Simulation summary

PET-MAD-S 1.6 (machine-learned potential) run on Br6 Ge1 K2 Pb1 in R3, rhombohedral finished: formation energy = -1.40 eV per atom
DFT-HSE06 run on Br6 Cd1 Rb1 Y1 in P312, trigonal finished: theoretical smallest direct gap = 4.589 eV